DFT results

compound & symmetry & case & theory & remark & result \\
\hline
SiH$_3$CH$_2$CHCH$_2$(ads) → CH$_2$CHCH$_2$(ads) + SiH$_3$(ads) on mixed-terminated (Co/Si) CoSi(100) & - & - & rev-vdW-DF2 & this method missed its lab check; it probably has a faster way to split & E$_{TS}$ − E$_{IS}$, with the adsorbed reactant as initial state 1.14 eV; energy of the activated complex relative to the reactant in the gas phase -1.09 eV \\
Ce-substituted Hf$_{0.5}$Zr$_{0.5}$O$_2$ with the tetragonal P42/nmc structure and an Ce cation fraction of 6.25% & - & polar-phase (111) in-plane lattice, ε$_∥$ = +1%, this phase in its lowest-energy epitaxial orientation, single quasirandom Hf$_{15}$Zr$_{15}$Ce$_2$O$_{64}$ supercell & DFT (r2SCAN) & the same calculation in r2SCAN+rVV10 missed its lab check; the tetragonal cell has distorted in this method & ΔE relative to the polar Pca2_1 film 38.7 meV per formula unit \\
the reaction Al(CH3)2Br* → Al(CH3)Br* + CH3* on Mo(111) & - & - & optB88-vdW//rev-vdW-DF2 & this method puts whole depositions too far uphill & reaction energy with each species adsorbed separately 0.07 eV \\
interstitial H in amorphous InGaZnO4 of low density (5.24 g/cm³) & - & charge -1, with H bonded to Ga at 1.56 Å, and 2.81 Å from the nearest O & DFT (r2SCAN) & a learned potential made the glass; this method's wavenumbers just missed their lab check & highest harmonic vibrational frequency of H 1919 cm⁻¹; Bader net charge on hydrogen -0.39 e \\
CaCu$_2$Ge$_2$ (calcium copper germanide) & I4/mmm, tetragonal & - & LAK & not checked against measurements & ρ₀λ product along a (constant mean free path approximation) 14.6 ×10⁻¹⁶ Ω m²; product of bulk resistivity and electron mean free path for current along c, with constant mean free path 9.89 ×10⁻¹⁶ Ω m²; orientation-averaged ρ₀λ figure of merit in the constant-mean-free-path approximation 12.6 ×10⁻¹⁶ Ω m² \\
amorphous Si3N4 with 4.3 NH2 and 4.3 NH per nm² & - & surface N atom (bonded to N and 2 Si; 4.0 Å below the adsorbate-free surface's top heavy atom) beside reacted XeF2 (split into Xe (with no bond to the surface) and 2 × F (on Si)), coverage 0.86 per nm² & r²SCAN+rVV10 & one small patch, and a learned potential made the glass; the surface is metastable, as it has a lower form; other products may be lower & r(N-N) 1.47 Å; shortest N–Si bond length 1.71 Å; longest N-Si bond distance 1.79 Å \\
Ir$_{65}$C$_{35}$ (amorphous) & - & quenched from the melt & r²SCAN on PBEsol geometries & some light atoms bonded to each other; a learned potential made the glass & density of states at the Fermi level 0.54 states/(eV atom) \\
adsorbate-free Cu(111) surface & - & ordered monolayer of the amine C8H19N (R-NH2 → RNH2*, R = octyl), molecular coverage 5.21 nm⁻², 2 per periodic cell & rev-vdW-DF2 & this kind of calculation missed its lab check; not every molecule is bonded to the surface & SAM thickness (uncoated surface's top atom to molecules' top atom, H atoms excluded) 12.0 Å \\